Simulation summary

Crystal	Symmetry	System	Method	Remark	Formation energy E_f [eV]
ordered Ge0.625Si0.375	Amm2	neutral Si interstitial, 48-atom supercell, Ge-rich conditions	PBEsol	doubtful: this method may have relaxed the cell to another structure than the given one	3.2
Ag6Zn6Sn	C2/m	neutral Zn vacancy (site 2 of 3), 26-atom cell, from the pure elements	HSE06	doubtful: it includes the strain energy of another functional's geometry	0.6